{"formula": "clean ruthenium (0001) surface", "case": "reaction RuO4 → RuO3* + O* at a full inhibitor layer of octylphosphonic acid (bound by OctPO3H2 → PC8H18O3* + ½ H2; 5.7 per nm²), less one molecule per cell,, A = 1.57 nm², P = 10 Pa", "xc": "transition-state theory on r2SCAN+rVV10", "remark": "not checked against measurements; a structure isn't fully relaxed; from a constrained structure, not a true saddle; other bonds change too; the adsorbed precursor is ionized, so this holds only at about one per cell; the reference layer relaxed to a lower form; the top may be a constrained point on the way into the layer; with estimated vibrations", "log₁₀ of the net reaction rate per surface site (s⁻¹) at 150 °C, side reactions ignored": 4.3, "log₁₀ of the net reaction rate per surface site (s⁻¹) at 250 °C, side reactions ignored": 4.3, "log₁₀ of the net reaction rate per surface site (s⁻¹) at 350 °C, side reactions ignored": 4.2}
{"formula": "methylated amorphous SiO2 (a model of SiOCH), with 2.8 Si-CH3 and 1.4 OH per nm², carrying the product of O-H* + Mo(PhEt)2 → O-Mo(PhEt)(PhEt·H)*", "case": "reaction Mo(PhEt)(PhEt·H)* + H2 → MoH(PhEt)* + PhEt·H2, A = 1.45 nm², P = 10 Pa", "xc": "transition-state theory on HSE06-D3(BJ)//r2SCAN+rVV10", "remark": "not checked against measurements; a lower path may exist; one patch of a glass that a learned potential made; the precursor's own reaction is doubtful; the slab may have a lower form", "log₁₀ of the net reaction rate per surface site (s⁻¹) at 150 °C, side reactions ignored": -8.4, "log₁₀ of the net reaction rate per surface site (s⁻¹) at 250 °C, side reactions ignored": -6.3, "log₁₀ of the net reaction rate per surface site (s⁻¹) at 350 °C, side reactions ignored": -4.9, "log₁₀ of the net reaction rate per surface site (s⁻¹) at 450 °C, side reactions ignored": -3.9}
{"formula": "H-capped silicon (100)-(2×1) surface, one H on each atom of the dimers", "case": "reaction Si-H* + Hf(MeCp)2Me(OMe) → Si-OMe* + HfH(MeCp)2Me (Hf(MeCp)2Me(OMe) = methoxo(methyl)bis(methylcyclopentadienyl)hafnium), A = 1.18 nm², P = 10 Pa", "xc": "transition-state theory on r2SCAN+rVV10", "remark": "this method missed its lab check on sticking probabilities; a higher saddle may lie on the way; an unconfirmed saddle; from a constrained structure, not a true saddle", "log₁₀ of the net reaction rate per surface site (s⁻¹) at 150 °C, side reactions ignored": -14.6, "log₁₀ of the net reaction rate per surface site (s⁻¹) at 250 °C, side reactions ignored": -12.5, "log₁₀ of the net reaction rate per surface site (s⁻¹) at 350 °C, side reactions ignored": -11.0, "log₁₀ of the net reaction rate per surface site (s⁻¹) at 450 °C, side reactions ignored": -10.0}
{"formula": "clean tungsten (110) surface", "case": "reaction Hf(NMe2)4 → C8H23HfN4* + H* (by C-H scission; Hf(NMe2)4 = tetrakis(dimethylamido)hafnium) at a full inhibitor layer of octylphosphonic acid (bound by OctPO3H2 → PC8H18O3* + ½ H2; 5.4 per nm²), less one molecule per cell,, A = 1.48 nm², P = 10 Pa", "xc": "transition-state theory on optB88-vdW//r2SCAN+rVV10", "remark": "not checked against measurements; from a constrained structure, not a true saddle; the final products' energy is unknown; the inhibitors move aside, over an unknown barrier; the reference layer relaxed to a lower form; with estimated vibrations", "log₁₀ of the net reaction rate per surface site (s⁻¹) at 150 °C, side reactions ignored": -77.8, "log₁₀ of the net reaction rate per surface site (s⁻¹) at 250 °C, side reactions ignored": -64.2, "log₁₀ of the net reaction rate per surface site (s⁻¹) at 350 °C, side reactions ignored": -55.0}
{"formula": "bare amorphous HfO2", "case": "reaction [C6H6N]* + Ru(tmm)(CO)3 → [C6H6N]Ru(tmm)(CO)2* + CO (Ru(tmm)(CO)3 = tricarbonyl(trimethylenemethane)ruthenium) at a full inhibitor layer of aniline (bound by aniline → C6H6N* + H*; 1.7 per nm²), less one molecule per cell,, 1.19 nm² cell, gas at 10 Pa", "xc": "transition-state theory on optB88-vdW//r2SCAN+rVV10", "remark": "not checked against measurements; an unconfirmed saddle; one patch of a glass that a learned potential made; the reference layer relaxed to a lower form; with estimated vibrations", "log₁₀ of the net reaction rate per surface site (s⁻¹) at 150 °C, side reactions ignored": -6.6, "log₁₀ of the net reaction rate per surface site (s⁻¹) at 250 °C, side reactions ignored": -5.4, "log₁₀ of the net reaction rate per surface site (s⁻¹) at 350 °C, side reactions ignored": -4.6}
{"formula": "Mo(110) surface covered by half a monolayer of oxygen on triply coordinated sites in a (2×1) pattern", "case": "reaction [C6H6N]* + MoO2Cl2 → Cl* + [C6H6N]MoO2Cl at a full inhibitor layer of aniline (bound by aniline → C6H6N* + ½ H2; 3.9 per nm²), less one molecule per cell,, A = 1.82 nm², P = 10 Pa", "xc": "transition-state theory on r2SCAN+rVV10", "remark": "not checked against measurements; a lower path may exist; from a constrained structure, not a true saddle; the top may be a constrained point on the way into the layer; with estimated vibrations", "log₁₀ of the net reaction rate per surface site (s⁻¹) at 250 °C, side reactions ignored": -5.4, "log₁₀ of the net reaction rate per surface site (s⁻¹) at 400 °C, side reactions ignored": -1.0, "log₁₀ of the net reaction rate per surface site (s⁻¹) at 550 °C, side reactions ignored": 0.5}
{"formula": "clean iridium (111) surface", "case": "reaction C4H9S* → C4H8 + SH* at a full inhibitor layer of butanethiol (bound by BuSH → C4H9S* + ½ H2; 5.7 per nm²), supercell area of 1.59 nm²", "xc": "transition-state theory on r2SCAN+rVV10", "remark": "this method missed its lab check on layers' densities and losses; a structure isn't fully relaxed; the loss may only thin the layer; with estimated vibrations", "log₁₀ of the net reaction rate per surface site (s⁻¹) at 150 °C, side reactions ignored": -4.8, "log₁₀ of the net reaction rate per surface site (s⁻¹) at 250 °C, side reactions ignored": -1.4, "log₁₀ of the net reaction rate per surface site (s⁻¹) at 350 °C, side reactions ignored": 1.0, "log₁₀ of the net reaction rate per surface site (s⁻¹) at 450 °C, side reactions ignored": 2.6}
{"formula": "OH-terminated amorphous Al2O3 (7.2 OH nm⁻²)", "case": "reaction GaCl3 → GaCl2* + Cl* at a full inhibitor layer of aniline (bound by aniline + OH* → C6H6N* + H2O; 4.5 per nm²), A = 1.11 nm², P = 10 Pa", "xc": "transition-state theory on HSE06-D3(BJ)//r2SCAN+rVV10", "remark": "not checked against measurements; in the adsorbed product the ligand only bridges to the surface; one patch of a glass that a learned potential made; the product can fall back, so it assumes a further step that takes 1 s; the slab has a lower form; with estimated vibrations", "log₁₀ of the net reaction rate per surface site (s⁻¹) at 150 °C, side reactions ignored": -14.1, "log₁₀ of the net reaction rate per surface site (s⁻¹) at 250 °C, side reactions ignored": -14.0, "log₁₀ of the net reaction rate per surface site (s⁻¹) at 350 °C, side reactions ignored": -13.9}